formula	space group	case	method	remark	result
Zr₅NbFe₃Zn₃ intermetallic	Cmm2, #35	-	DFT (PBEsol)	-	mean density of states in a window of roughly ±0.4 eV centred on E_F 0.733 states/eV per atom; spin polarisation near the Fermi level 19.38 %; maximum spin magnetic moment on a single atom 1.030 Bohr magnetons
1T-VSe2	P-3m1	Br substituting for Se, 1 in 18	r²SCAN+D3(BJ)	-	mean density of states in a window of roughly ±0.4 eV centred on E_F 0.485 states/eV per atom; spin polarisation near the Fermi level 74.75 %; total spin moment m_s of the cell 10.49 Bohr magnetons; maximum spin magnetic moment on a single atom 1.516 Bohr magnetons
Sc₂Co₃Ga intermetallic	P6₃/mmc, #194	-	DFT (r2SCAN)	-	mean density of states in a window of roughly ±0.4 eV centred on E_F 0.650 states/eV per atom; spin polarisation near the Fermi level -27.65 %; maximum spin magnetic moment on a single atom 1.684 Bohr magnetons
LaScAl4	F-43m	Zr substituting for La, 12.5% Zr	DFT (PBEsol)	doubtful: the k-mesh, or the interpolation on it, may be too coarse	mean density of states in a window of roughly ±0.4 eV centred on E_F 0.581 states/eV per atom
MnGa₄ intermetallic	Im3̄m, #229	platinum at the manganese position, 1/8 substitution	DFT (r2SCAN)	-	mean density of states in a window of roughly ±0.4 eV centred on E_F 0.343 states/eV per atom; spin polarisation near the Fermi level 20.30 %; maximum spin magnetic moment on a single atom 2.197 Bohr magnetons
Pd₂P (palladium phosphide)	Cmc2₁, #36	tellurium at the phosphorus position (9-fold site), doped with 25% tellurium	HISS	-	mean density of states in a window of roughly ±0.4 eV centred on E_F 0.233 states/eV per atom
USbTe	P4/nmm, #129	bromine at the tellurium position, 1/8 substitution	DFT (r2SCAN)	-	mean density of states in a window of roughly ±0.4 eV centred on E_F 0.795 states/eV per atom; spin polarisation near the Fermi level 75.17 %; total spin moment m_s of the cell 21.96 Bohr magnetons; maximum spin magnetic moment on a single atom 2.579 Bohr magnetons
δ-Pd2Al3	P-3m1	Sn substituting for Pd, 1 in 18	hybrid DFT (HSE06)	-	mean density of states in a window of roughly ±0.4 eV centred on E_F 0.178 states/eV per atom